Calculated properties

Formula; Symmetry; System; Method; Remark; Result
tetragonal In4CuPd3La2; P-4m2; -; r2SCAN; -; energy of formation -0.7 eV per atom
CrMoPAs3; Cm; -; r2SCAN; -; energy of formation -0.2 eV per atom
monoclinic HgPbTe2; C2/m; -2.4% (010) biaxial strain; r2SCAN; -; volume 31 Å³ per atom
LaCu2Ga2; P4/nmm; on the lattice of SrCu2Ga2; r2SCAN-L; -; calculated band gap 0.0 eV
WMo2S6; -; sheet, +4.5% biaxial strain in its plane; TASK; -; ionization potential 5.7 eV
tetragonal Al2CuCo; P4/mmm; -; LDA; -; "density of states within about 0.2 eV of the Fermi level 0.520 states/eV per atom; mean Fermi velocity 4.374 10⁵ m/s; largest spin moment on one atom 0.079 μB"
rhombohedral CoLiSi2O6; R3; -; PBEsol; doubtful; hole mass (harmonic mean over directions) 4.701 m_e
Sc6SnTe4S; C2/m; on the lattice of Sc6GeTe4S; r2SCAN+rVV10; -; density of states within about 0.4 eV of the Fermi level 0.513 states/eV per atom
orthorhombic Bi2ZnMgBa; Cmc2_1; -; r2SCAN; -; "density 6.880 g/cm³; mean distance to the nearest neighbour 2.978 Å; lattice constant a 4.556 Å; lattice constant b 18.98 Å; lattice constant c 7.199 Å; mean distance from the Mg site to its 7 nearest neighbours 3.197 Å"
cubic PbSe2; Fm-3m; -; TM; -; volume 29 Å³ per atom
ScAgHfS4; Imma; -; HSE06; -; calculated smallest direct gap 1.545 eV
monoclinic Mg2Cd4SeTe5; Cm; -; r2SCAN; -; hole mass (harmonic mean over directions) 0.292 m_e
hexagonal Fe3Mn2Ge; P6_3/mmc; -; r2SCAN; -; "transverse speed of sound in a polycrystal 3.231 km/s; elastic Debye temperature 450.8 K"
monoclinic Sn3Pb4S6Se; Cm; -; HSE06; -; energy of formation -0.5 eV per atom
orthorhombic Cu2AgO4; Imma; -1% (010) biaxial strain; PET-OMat-S (machine-learned potential); -; "energy relative to the unstrained cell 1.113 meV/atom; mean in-plane stress, positive in tension -1.329 GPa"
tetragonal MoCe2O6; I-42m; -; PET-OMat-S (machine-learned potential); without LO-TO splitting; top optical phonon 768 cm⁻¹
cubic W3Fe; Fm-3m; -; r2SCAN; -; lowest optical phonon at the zone centre (negative if imaginary) 152.1 cm⁻¹
monoclinic Ni5Si; C2/m; -; RPA@PBEsol; doubtful: it includes the strain energy of another functional's geometry; energy of formation -0.2 eV per atom
tetragonal La5SbBi4; I4/m; -2% uniaxial strain parallel to [001]; r2SCAN; -; "lattice constant a 10.53 Å; lattice constant c 6.505 Å; density 7.610 g/cm³; mean distance to the nearest neighbour 3.253 Å; shortest distance from La to its first shell of neighbours 3.253 Å; longest distance from La to its first shell of neighbours 3.351 Å"
tetragonal PdIrFe4Ge2; P-4m2; -; rVV10; doubtful: it includes the strain energy of another functional's geometry; energy of formation 0.0 eV per atom
trigonal Pt4TiSSe9; P3m1; -; r2SCAN+rVV10; -; volume 22 Å³ per atom
monoclinic Sn3Hg2Pb3S8; Cm; -; B1WC; doubtful; calculated band gap 0.6 eV
SrRhO6Br; P312; -; PBEsol; doubtful: two programs disagree under PBEsol; energy of formation -0.9 eV per atom
Sr2TiOsO6; Fm-3m; -; PET-OMat-S (machine-learned potential); without LO-TO splitting; top optical phonon 806 cm⁻¹